Simulation summary

WF6 adsorbed on bare ZrN(100), coverage 0.73 per nm², intact; rev-vdW-DF2; min. d(W–N), adsorbate W to surface N: 2.13 Å
amorphous SiO2 with one OH group to six Si (modelled as Si36O75H6), reaction Si-O + CH3OH → Si-OCH3 + H-O of one molecule with one Si-O bond, at one 1.61 Å bond picked for a low product, with the attacked Si bonded to 4 O, and the leaving O to 2 Si at an angle of 141° to the bond; rev-vdW-DF2 on r2SCAN+rVV10 geometries (remark: the same calculation in r2SCAN+rVV10 missed its lab check on reaction energies; the glass is a bond-switching model); overall reaction energy from the free gas molecule and guest-free glass to the product (negative if downhill): -0.71 eV
alpha-quartz germanium(IV) oxide (space group P3121, trigonal), Se substituting for O, Δμ_i = 0 for all elements, relative to the elemental phases; r2SCAN with HSE06 band edges (remark: not checked against measurements); formation energy for E_F in the middle of the band gap: 3.34 eV; thermodynamically stable charge state at E_F = E_VBM + E_g/2: 0.00 e
amorphous Al2O3 bearing F, in a rearranged configuration, one impact of a neutral 25 eV Ar atom, perpendicular impact 0.1 Å from the topmost atom (F), trajectory 0.07 Å from F at +1.3 Å relative to the top and 0.98 Å from Al at the top, substrate T = 0 K, depth referenced to the highest host atom, negative values above it; r2SCAN molecular dynamics (remark: one trajectory, not a mean; a learned potential made the glass); substrate kinetic energy E_k at 100.9 fs: 8.82 eV; substrate kinetic energy E_k at 142.9 fs: 10.28 eV; substrate kinetic energy E_k at 181.9 fs: 9.98 eV; substrate kinetic energy E_k at 237.7 fs: 7.98 eV; substrate kinetic energy E_k at 264.7 fs: 7.22 eV; substrate kinetic energy E_k at 306.7 fs: 6.96 eV
α-cristobalite SiO2(101) with a single-silanol density of 4.9 nm⁻², reaction O-SiHMe(OEt)* + H2O → O-SiHMe(OH)* + EtOH (co-reactant's ligand exchange; following O-H* + SiHMe(OEt)2 → O-SiHMe(OEt)* + EtOH; the grafted Si is bonded to one O of the surface), cell area 1.63 nm²; transition-state theory on HSE06-D3(BJ)//r2SCAN+rVV10 (remark: r2SCAN+rVV10 missed its lab check on barriers; a higher saddle may lie on the way); decadic logarithm of the unimolecular rate constant (s⁻¹) for reaction of the adsorbed complex at 300 °C: 0.8; decadic logarithm of the unimolecular rate constant (s⁻¹) for reaction of the adsorbed complex at 400 °C: 2.4
adsorbate-free W(110), surface W atom (bonded to 10 W, and to N of the adsorbate; 0.1 Å above the adsorbate-free surface's top heavy atom) beside intact adsorbed HNMe2, θ = 0.88 nm⁻²; PBEsol ΔSCF on r2SCAN+rVV10 geometries (remark: its lab check passed, but had no case like this); binding energy of the W 4f7/2 photoemission line (zero at the Fermi level, calibrated using one measured line): 31.33 eV; ΔBE(W 4f7/2) vs. the substrate peak: -0.06 eV
diffusion of the pair of substitutional Cl and a vacancy on Ru sites along the Σ7 (321)[-111] symmetric tilt grain boundary in CsCl-type RuAl; PBEsol (remark: not checked against measurements); diffusion barrier along [-111]: 2.66 eV; diffusion barrier along [1-45]: 2.66 eV; minimum migration barrier over directions, relative to the bulk value: 0.30 eV; migration barrier in the easiest direction minus the bulk's, plus the segregation energy: -1.88 eV
monoclinic hafnium(IV) oxide, complex of C substituting for O and Ta substituting for Hf, most stable configuration of each charge state; HSE06 (remark: not checked against measurements); relaxation volume of the defect with charge -1, electron chemical potential at the VBM: 1.9 Å3; relaxation volume in charge state -1 with the Fermi level at the conduction band minimum: 1.9 Å3; slope of defect formation energy vs. (001) biaxial tensile strain, charge state -1, Fermi level at VBM: -25 meV/%; slope of defect formation energy vs. tensile strain, uniaxial stress along [100], charge -1, Fermi level at the valence band edge: -46 meV/%
beryllium-doped GaSb (F-43m) with a dopant concentration of 5.5×10²⁰ atoms/cm³ (3.12% of the gallium replaced), periodically arranged neutral impurities, cell dimensions from r2SCAN+rVV10 for the undoped crystal, no spin-orbit interaction; r2SCAN (remark: the same calculation in HSE06 missed its lab check); calculated doping-induced band gap change between the host-like band edges: 0.040 eV
amorphous hydrogenated silicon with 10 at.% hydrogen content (simulated as H12Si108), reaction Si-Si + CH3OH → Si-OCH3 + H-Si of one molecule with one Si-Si bond, at one 2.43 Å bond picked for a low product, with the attacked Si bonded to 4 Si, and the leaving Si to 4 Si at angles of 62°, 91° and 119° to the bond; PBE0-D3(BJ) on r2SCAN+rVV10 geometries (remark: a learned potential made the glass; a higher saddle may lie on the way); calculated Γ-point band gap of the cell at the transition state: 1.90 eV
diffusion of the interstitial O along the coincidence interface of tetragonal MoSi2(110) with N-terminated wurtzite AlN(000-1), surface cell ratio 4:9, misorientation 0.1°, ε1 = -2.8% and ε2 = -3.1% in AlN; RPBE (remark: the same calculation in r2SCAN missed its lab check; an idealized interface); diffusion barrier along [-111]: 1.22 eV; migration barrier in the plane, perpendicular to [-111]: 1.22 eV; minimum migration barrier over directions, relative to the bulk value: 0.40 eV; migration barrier in the easiest direction minus the bulk's, plus the segregation energy: -3.74 eV
bare bixbyite Y2O3(111), ligand transfer O* + MoF6 → O-MoF5* + F*, which hands F to a top Y atom (originally bonded to 5 O), 1.94 nm² cell; r2SCAN+rVV10 (remark: not checked against measurements; its electronic state is in doubt); E(product) − E(separated reactants): -3.24 eV
AlN (aluminium nitride), complex of Zr substituting for Al and the Al vacancy, charge -1, spin 1/2, about C1 symmetry, nucleus: N with 3 Al at 1.87 to 1.89 Å, with the most spin; r2SCAN on HSE06 geometries; quadrupolar coupling constant C_Q for nitrogen-14: 5.15 MHz; net spin within the atom's Voronoi cell: 0.782 electrons
Si0.5Ge0.5(100)-(2×1) slab with every dimer atom bonded to a single H, etch step H2O2(g) → H2O (near the surface, with no covalent bond to it) + O (on its neighbour Si and a further Si), with the surface's Si-Si parted (the first reaction of H2O2 near the Ge-Si back bond of (*Si)2(*SiH)GeH), near the site: one Si atom starts bonded to Si at 2.35, Ge at 2.38, Ge at 2.40, Ge at 2.41 Å, 1.22 nm² cell; transition-state theory on HSE06-D3(BJ)//r2SCAN+rVV10 (remark: r2SCAN+rVV10 missed its lab check on barriers; another bond may react more easily; one random arrangement of the alloy); log10 of the reaction rate per free site (s⁻¹) from the gas at 1 Torr and 25 °C: -10.3; log10 of the reaction rate per free site (s⁻¹) from the gas at 1 Torr and 250 °C: -4.8; log10 of the reaction rate per free site (s⁻¹) from the gas at 1 Torr and 600 °C: -1.7; common logarithm of the elementary-step rate constant in s⁻¹ at 25 °C, referenced to the adsorbed state: -4.5; common logarithm of the elementary-step rate constant in s⁻¹ at 250 °C, referenced to the adsorbed state: 2.5; common logarithm of the elementary-step rate constant in s⁻¹ at 600 °C, referenced to the adsorbed state: 6.3
amorphous mixed oxide of indium, gallium and zinc in the atomic proportions 1:2:1, O atom (bonded to 2 In and 2 Ga; 2.73 Å from the defect) at an O vacancy holding one H (charge +1; as H on metal; the missing O was bonded to 1 In and 2 Ga; nearest metals Ga at 1.6 Å, Ga at 2.8 Å, In at 2.8 Å, In at 2.9 Å and Zn at 3.2 Å); r2SCAN (remark: not checked against measurements; a learned potential made the glass; without the cell's charged background, about 0.2 eV higher per unit of positive charge; with the core hole its sign may differ); O 1s BE shift (initial state only) vs. mean O BE of the defect-free film: 0.46 eV; initial-state O 1s core-level binding energy shift relative to the same atom in the defect-free structure: 0.11 eV
amorphous mixed oxide of indium, gallium and zinc in the atomic proportions 1:4:1, Ga atom (bonded to 4 O; to 5 O without the defect; 2.19 Å from the defect) at an O vacancy (charge 0; the missing O was bonded to 2 Ga and 1 Zn; nearest metals Ga at 1.6 Å, Zn at 1.7 Å, Ga at 2.2 Å, Ga at 2.6 Å and In at 3.3 Å); LAK on r2SCAN geometries (remark: such values missed their lab check; a learned potential made the glass); ⁷¹Ga quadrupolar coupling constant C_Q: 21.4 MHz